DFT results

When nickel tantalate [Pbcn] is calculated with r2SCAN+U, the nearest-neighbour bond length d(Ta–O) is 1.82 Å and the nearest-neighbour bond length d(Ni–O) is 2.05 Å. We ran r²SCAN on Cs [I41/amd] and found that its shortest Cs–Cs bond length is 5.16 Å. When DyHIBr [R3m] is calculated with r2SCAN+rVV10, the nearest-neighbour bond length d(Dy–H) is 2.25 Å, the nearest-neighbour bond length d(Dy–Br) is 2.92 Å and the nearest-neighbour bond length d(H–I) is 3.08 Å. We ran r²SCAN on In₂AgMg [I4/mmm] and found that its nearest-neighbour bond length d(Ag–In) is 2.93 Å, its nearest-neighbour bond length d(Mg–Ag) is 2.95 Å and its shortest In–In bond length is 3.13 Å.